Simulation summary

| compound | case | method | remark | electron affinity [eV] |
|---|---|---|---|---|
| ordered Zr0.5Hf0.5SSe | free-standing 2D crystal, on the lattice of ZrPtS2Se2 | DFT-PBE | - | 5.26 |
| ordered W0.5Mo0.5Te2 | free-standing 2D crystal, +1% biaxial strain in its plane | DFT (r2SCAN) | - | 3.78 |
| CdMnCl4 | free-standing 2D crystal | DFT-PBEsol | - | 4.36 |
| HfSnS4 | free-standing 2D crystal | DFT-PBE | - | 6.25 |
| ordered GaSe0.5S0.5 | free-standing 2D crystal, +1% biaxial strain in its plane | HSE06@PBE | doubtful | 3.74 |
| SnPt2SSe5 | sheet, +0.5% uniaxial strain in its plane, at right angles to a shortest lattice vector | DFT-PBEsol | doubtful: the k-points may have missed a band edge, or a crossing of bands | 4.57 |
| BiSb3Te6 | free-standing 2D crystal, +2% biaxial strain in its plane | HSE06@PBE | - | 4.36 |
| TlGaSSe | sheet | DFT (LDA) | doubtful | 5.49 |